First-principles data

the reaction N2H4* → NH2NH* + H* on Mo(321) precovered with 10.8 F per nm² (1.11 nm² cell) was studied in r2SCAN+rVV10//rev-vdW-DF2 (remark: the same calculation in rev-vdW-DF2 missed its lab check on clean surfaces' barriers; any barrier to entering the layer is left out), where its apparent activation barrier, referenced to the gas-phase reactant equals -0.66 eV.

cubic BN (F-43m) with Ge/(Ge+B) = 1.56% (1.3×10²¹ cm⁻³) (neutral dopants in a periodic supercell, undoped r2SCAN lattice parameters, without SOC) was studied in LAK on r2SCAN geometries (remark: not checked against measurements), where its electron Fermi energy referenced to the conduction band edge equals 0.461 eV.

Within r2SCAN on r2SCAN+rVV10 geometries, the adsorbed product of the step O-Ru(C5H5)* + H2O + H2O → O-Ru(OH)* + CpH + H2O (earlier: RuCp2 binds at O-H and loses Cp as CpH) on α-cristobalite SiO2(101) with 4.9 single silanols per nm² (coverage 0.61 per nm²) (remark: the product may have lower forms) is found to have a vacuum level with the adsorbate relative to that of the adsorbate-free surface of -0.05 eV.

Within r2SCAN+rVV10//rev-vdW-DF2, *CH3CH2CH2 → *CH3CH2CH + *H on Ni2Al3(10-11) (Al-terminated) (remark: the same calculation in rev-vdW-DF2 missed its lab check) is found to have an Ea from the adsorbed reactant of 1.48 eV.